BaIrF6 [R-3m] / optPBE-vdW / formation energy -2.62 eV/atom
Sr2LaSbO6 [C2/m] / HSE06 / formation energy -2.65 eV/atom
Cu<sub>3</sub>AlGa<sub>2</sub>O<sub>6</sub> [C2/m, monoclinic] / r2SCAN / formation energy -1.80 eV/atom
LiSnNO [R3m, rhombohedral] / SevenNet-l3i5 (machine-learned potential) / formation energy -0.88 eV/atom
Cd2Zn3S2Se3 [Imm2] / LDA (remark: doubtful: it includes the strain energy of another functional's geometry) / formation energy -0.66 eV/atom
La<sub>2</sub>AlTe [Cmcm, orthorhombic] / r2SCAN / formation energy -1.13 eV/atom
Zn3InGaS6 [R3m] / r2SCAN (remark: doubtful: the cells may differ in a second way, such as a distortion that only some of them made, so their differences needn't come from the stated change) / formation energy -0.84 eV/atom
Ti<sub>3</sub>MnFe<sub>2</sub> [P4/mmm, tetragonal] / PET-OMat-S (machine-learned potential) / formation energy -0.39 eV/atom
LiCo2IO6 [R3] / r2SCAN+rVV10 / formation energy -1.10 eV/atom
Mg6TeS4Se [Cm] / PBEsol / formation energy -1.28 eV/atom
ordered CsAgSe<sub>0.5</sub>Te<sub>0.5</sub> [P-6m2, hexagonal] / LDA / formation energy -0.66 eV/atom
Nb3Rh2Pt [P4/mmm] / PBEsol / formation energy -0.51 eV/atom
YAgSi [P6<sub>3</sub>mc, hexagonal] / PET-OMAD-S (machine-learned potential) / formation energy -0.63 eV/atom
CsRbS [P6<sub>3</sub>/mmc, hexagonal] / PBEsol / formation energy -1.00 eV/atom
MgLa<sub>2</sub>Al<sub>7</sub> [P-4m2, tetragonal] / r2SCAN / formation energy -0.37 eV/atom
AlAsO<sub>4</sub> (aluminium arsenate) [I-4, tetragonal] / RPA@r2SCAN / formation energy -2.27 eV/atom; vs measured: AlAsO4 (P3121): formation enthalpy = -1431.1 kJ/mol (298.15 K)